- Ba₂SbH (space group R3̄m, rhombohedral): PBE calculated Eg (direct) 1.32 eV
- omeiite (OsAs₂) (space group Pnnm, orthorhombic): PBE mass per unit volume 10.82 g cm⁻³, energy relative to competing phases -160 meV atom⁻¹, E_coh per atom 4.99 eV per atom [experiment: density = 11.191 g/cm³ (loellingite)]